Computed values

According to r2SCAN, Zr4CuC2N (R-3m) has an a of 3.318 angstrom and a lattice parameter c of 35.75 angstrom.

At the mTASK level, Li_i^0 in stillwellite-type lead borophosphate (supercell of 24 atoms) shows a total spin magnetic moment of the cell of 0.998 μB and a highest spin moment of any atom of 0.230 μB.

At the PBEsol level, the (11-20) surface of titanium chromium nitride (Ti3CrN4) (#166) (4.5 Å thick) shows a calculated energy gap of 0.00 eV.

According to r2SCAN, V_O^0 (next to 1 Sn and 1 Ti) in barium titanium tin oxide (Ba3Ti2SnO9) (#164) (30-atom host supercell, chemical potentials taken from the elemental phases) has an energy of formation of 4.27 eV.

At the HSE06 level, LuSi2TaO8 (#119) shows a calculated widest band gap in the vicinity of the Fermi level of 5.208 eV and a calculated highest occupied to lowest unoccupied eigenvalue gap of 5.208 eV.

According to HSE06, the (101) surface of LaAu2Ag2 intermetallic (#139) (11.5 Å thick) has a calculated energy gap of 0.00 eV.

According to MACE-MPA-0 (machine-learned potential), the (10-10) surface of Ru2CoAl3 intermetallic (#164) (10.8 Å thick) has a γ_surf of 2.57 J m-2.

At the PBEsol level, Nb_Lu in zircon lutetium orthovanadate (on 1 of 6 sublattice sites) shows a ΔE_sub of 4.46 eV.

According to rev-vdW-DF2, Lu2S2Te (#71) (remark: without LO-TO splitting) has a highest Γ-point phonon frequency of 320 1/cm.

According to PBEsol, CrRh3 intermetallic (#194) has a DOS within ~0.4 eV of EF of 1.044 states/eV per atom, a spin polarization around the Fermi energy of 18.13 % and a highest spin moment of any atom of 0.651 μB.

At the vdW-DF2 level, NiCu3 (I4/mmm) shows a DOS within ~0.4 eV of EF of 0.533 states/eV per atom.

According to MACE-MPA-0 (machine-learned potential), the (10-11) surface of BaCa2Mg2Sn2 intermetallic (#166) (4.3 Å thick) has a γ_surf of 0.65 J m-2.

At the r2SCAN level, Mn2FePtNi6Pd2 (#1) shows a DOS within ~0.4 eV of EF of 0.532 states/eV per atom, a spin polarization around the Fermi energy of -42.51 %, a highest spin moment of any atom of 3.849 μB and an energy relative to the composition-weighted average of Mn2FePtNi8 and Mn2FePtPd8 in their Cm forms of 32.83 meV/atom.

At the HSE06 level, the (11-20) surface of rubidium magnesium chromium fluoride (RbMgCrF6) (#149) (5.2 Å thick) shows a magnetic moment of 0.33 μ_B/atom.

At the r2SCAN level, Hf_Mo in TiTaMoRu intermetallic (#216) (on 1 of 8 sublattice sites) shows a DOS within ~0.4 eV of EF of 0.636 states/eV per atom.

According to HSE06, LiErNiSn intermetallic (#216) has a magnetic moment of 0.75 μ_B/atom.

At the r2SCAN level, the (10-10) surface of CrIr5 intermetallic (#189) (16.2 Å thick) (remark: doubtful: it includes the strain energy of another functional's geometry) shows a γ_surf of 3.45 J m-2.

At the r2SCAN level, Sb_In^0 (next to 4 Sb) in In3Ga2P2Sb3 (#8) (supercell of 30 atoms) shows an average nearest-neighbor outward relaxation at the defect site of 0.108 angstrom and a largest atomic shift in the host crystal of 0.218 angstrom.

At the HSE06 level, the (110) surface of Hf5Zn intermetallic (#123) (6.7 Å thick) shows a calculated energy gap of 0.00 eV.

At the HSE06 level, BaNi3 (R-3m) shows a calculated energy gap of 0.00 eV.

According to HSE06, the (010) surface of copper mercury indium sulfide (Cu2HgIn2S5) (#8) (3.9 Å thick) has an EA of 3.79 eV.

According to r²SCAN+rVV10, double perovskite Ca2NiWO6(010) surface (11.0 Å thick) has an ionization potential of 5.42 eV.

According to r2SCAN, Fe_Zr^0 in zirconium iron aluminum silicide (Zr3FeAl3Si2) (#157) (supercell of 27 atoms) (remark: doubtful: the cells may be in different spin or electronic states, so their differences needn't come from the stated change) has a DOS within ~0.4 eV of EF of 0.475 states/eV per atom, a spin polarization around the Fermi energy of -8.44 % and a total spin magnetic moment of the cell of 4.097 μB.

At the r2SCAN level, a neutral Ga-on-Fe antisite in Hf2FeIr2CoGa2 (P-4m2) (32-atom cell, from the pure elements) (remark: doubtful) shows an energy of formation of 0.20 eV.

According to LDA, barium palladium copper silicide (BaPdCuSi) (#160) has a DOS within ~0.4 eV of EF of 0.478 states/eV per atom.

According to r2SCAN, Ca3InO (Pm-3m) has an atomic volume of 23.1 A^3/atom.

At the PBEsol level, Ca_Pt^0 in calcium ruthenium platinum silicide (CaRuPtSi2) (#119) (25-atom host supercell, chemical potentials taken from the elemental phases) shows an energy of formation of 4.64 eV.

At the r2SCAN level, copper zinc titanium sulfide (Cu2ZnTiS4) (#31) shows a ΔHf of -0.91 eV atom⁻¹.

According to r2SCAN, V_Si^0 in Ge6SiC (#160) (supercell of 32 atoms) has a DOS within ~0.4 eV of EF of 0.122 states/eV per atom.

According to r2SCAN, the (100) surface of LaFe2AlO6 (Imm2) (8.4 Å film) has a γ_surf of 1.19 J m-2.

At the HSE06+D3 level, an isolated sheet of ScSbSe3 (#11) (layer count 2) shows a calculated minimum direct energy gap of 1.616 eV.

At the PBEsol level, yttrium palladium silicide (YPd7Si2) (#139) shows a ΔHf of -0.78 eV atom⁻¹.